First-principles data

compound & space group & functional & result \\
\hline
cubic ZnBi₃Ba₄O₁₂ & Im-3m & r2SCAN & Ba 5d PDOS at E_F (states/eV/Ba atom) 0.002; Bi 6s PDOS at E_F (states/eV/Bi atom) 0.12; Bi 6p PDOS at E_F (states/eV/Bi atom) 0.014; Zn 3d PDOS at E_F (states/eV/Zn atom) 0.010; O 2p PDOS at E_F (states/eV/O atom) 0.069 \\
orthorhombic Ni₆MoW & Pmm2 & r2SCAN & W 5d PDOS at E_F (states/eV/W atom) 0.80; Mo 4d PDOS at E_F (states/eV/Mo atom) 1.06; Ni 3d PDOS at E_F (states/eV/Ni atom) 0.50 \\
YAuZn & P-62m & r2SCAN & Y 4d PDOS at E_F (states/eV/Y atom) 1.06; Au 5d PDOS at E_F (states/eV/Au atom) 0.064; Zn 3d PDOS at E_F (states/eV/Zn atom) 0.007 \\
monoclinic PdCo₅Te₁₂ & C2/m & r²SCAN+rVV10 & Co 3d PDOS at E_F (states/eV/Co atom) 0.53; Pd 4d PDOS at E_F (states/eV/Pd atom) 0.093; Te 5s PDOS at E_F (states/eV/Te atom) 0.009; Te 5p PDOS at E_F (states/eV/Te atom) 0.38 \\
rhombohedral SnGa₆Mg₁₂ & R-3 & r2SCAN & Ga 4s PDOS at E_F (states/eV/Ga atom) 0.10; Ga 4p PDOS at E_F (states/eV/Ga atom) 0.46; Sn 5s PDOS at E_F (states/eV/Sn atom) 0.063; Sn 5p PDOS at E_F (states/eV/Sn atom) 0.34 \\
orthorhombic IrV₃N & Cmcm & r2SCAN & V 3d PDOS at E_F (states/eV/V atom) 1.02; Ir 5d PDOS at E_F (states/eV/Ir atom) 0.42; N 2p PDOS at E_F (states/eV/N atom) 0.046 \\
tetragonal Pt₅Fe₄V & P4/mmm & r2SCAN & V 3d PDOS at E_F (states/eV/V atom) 1.21; Fe 3d PDOS at E_F (states/eV/Fe atom) 0.74; Pt 5d PDOS at E_F (states/eV/Pt atom) 0.24 \\
BaAuZn & Immm & r2SCAN & Ba 5d PDOS at E_F (states/eV/Ba atom) 0.84; Au 5d PDOS at E_F (states/eV/Au atom) 0.049; Zn 3d PDOS at E_F (states/eV/Zn atom) 0.005 \\
tetragonal Cu₃Pt & I4/mmm & r2SCAN & Pt 5d PDOS at E_F (states/eV/Pt atom) 0.27; Cu 3d PDOS at E_F (states/eV/Cu atom) 0.12 \\
tetragonal Al₇U₄Si₅ & I4/mmm & r2SCAN & U 6d PDOS at E_F (states/eV/U atom) 0.36; U 5f PDOS at E_F (states/eV/U atom) 1.40; Al 3p PDOS at E_F (states/eV/Al atom) 0.17; Si 3p PDOS at E_F (states/eV/Si atom) 0.20 \\
Pd5CuAg2 & I4/mmm & r2SCAN & Pd 4d PDOS at E_F (states/eV/Pd atom) 0.92; Cu 3d PDOS at E_F (states/eV/Cu atom) 0.18; Ag 4d PDOS at E_F (states/eV/Ag atom) 0.16 \\
orthorhombic Zn₄RuLa & Cmmm & r2SCAN & La 5d PDOS at E_F (states/eV/La atom) 0.59; La 4f PDOS at E_F (states/eV/La atom) 0.17; Ru 4d PDOS at E_F (states/eV/Ru atom) 0.83; Zn 3d PDOS at E_F (states/eV/Zn atom) 0.006 \\
tetragonal PdCo₂Sc₅ & I4/mcm & r2SCAN & Sc 3d PDOS at E_F (states/eV/Sc atom) 0.73; Co 3d PDOS at E_F (states/eV/Co atom) 0.46; Pd 4d PDOS at E_F (states/eV/Pd atom) 0.083 \\
tetragonal Al₄Ga₅Zn & I4 & r2SCAN & Zn 3d PDOS at E_F (states/eV/Zn atom) 0.016; Ga 4s PDOS at E_F (states/eV/Ga atom) 0.071; Ga 4p PDOS at E_F (states/eV/Ga atom) 0.33; Al 3p PDOS at E_F (states/eV/Al atom) 0.30 \\
Pr7Ni3 & P63mc & r2SCAN & Pr 5d PDOS at E_F (states/eV/Pr atom) 1.12; Ni 3d PDOS at E_F (states/eV/Ni atom) 0.31 \\
tetragonal Ga₄Ag₈La & I4/mmm & r2SCAN & La 5d PDOS at E_F (states/eV/La atom) 1.02; La 4f PDOS at E_F (states/eV/La atom) 0.073; Ag 4d PDOS at E_F (states/eV/Ag atom) 0.052; Ga 4s PDOS at E_F (states/eV/Ga atom) 0.075; Ga 4p PDOS at E_F (states/eV/Ga atom) 0.35 \\
orthorhombic Al₄AuLa & Cmcm & r2SCAN & La 5d PDOS at E_F (states/eV/La atom) 0.38; La 4f PDOS at E_F (states/eV/La atom) 0.10; Au 5d PDOS at E_F (states/eV/Au atom) 0.053; Al 3p PDOS at E_F (states/eV/Al atom) 0.19 \\
orthorhombic Nb₁₆Ba₃O₂₃ & Cmmm & r2SCAN & Ba 5d PDOS at E_F (states/eV/Ba atom) 0.019; Nb 4d PDOS at E_F (states/eV/Nb atom) 0.37; O 2p PDOS at E_F (states/eV/O atom) 0.036 \\
rhombohedral Ga₂RuSr & R-3m & r2SCAN & Sr 4d PDOS at E_F (states/eV/Sr atom) 0.30; Ru 4d PDOS at E_F (states/eV/Ru atom) 0.57; Ga 4s PDOS at E_F (states/eV/Ga atom) 0.022; Ga 4p PDOS at E_F (states/eV/Ga atom) 0.32 \\
Ca4MgIn & C2/m & r2SCAN & Ca 3d PDOS at E_F (states/eV/Ca atom) 0.61; In 5s PDOS at E_F (states/eV/In atom) 0.033; In 5p PDOS at E_F (states/eV/In atom) 0.56 \\
Na3Cr2PaSe6 & C2/m & r2SCAN & Cr 3d PDOS at E_F (states/eV/Cr atom) 0.63; Pa 6d PDOS at E_F (states/eV/Pa atom) 0.063; Pa 5f PDOS at E_F (states/eV/Pa atom) 0.96; Se 4p PDOS at E_F (states/eV/Se atom) 0.12 \\
Cr4Al3 & I4/mmm & r2SCAN & Cr 3d PDOS at E_F (states/eV/Cr atom) 0.36; Al 3p PDOS at E_F (states/eV/Al atom) 0.076 \\
Y5Mg2Fe2 & Cmce & r2SCAN & Y 4d PDOS at E_F (states/eV/Y atom) 0.79; Fe 3d PDOS at E_F (states/eV/Fe atom) 0.51 \\
monoclinic AuSr₂Si₂ & C2/m & r2SCAN & Sr 4d PDOS at E_F (states/eV/Sr atom) 0.38; Au 5d PDOS at E_F (states/eV/Au atom) 0.10; Si 3p PDOS at E_F (states/eV/Si atom) 0.51 \\